DFT results

According to r2SCAN meta-GGA, an O atom (bonded to 1 In, 1 Ga and 1 Zn; 3.56 Å from the defect) at interstitial H (charge +1; as a hydroxyl; nearest metals Ga at 2.4 Å, Ga at 2.5 Å, In at 2.7 Å, Ga at 2.8 Å and In at 3.5 Å) in InGaZnO$_4$ (amorphous, low density, 5.53 g/cm³) (remark: such values missed their lab check; a learned potential made the glass) has a ¹⁷O quadrupole coupling C_Q (eQV_zz/h) of 5.24 MHz and an electric field gradient asymmetry parameter of 0.49.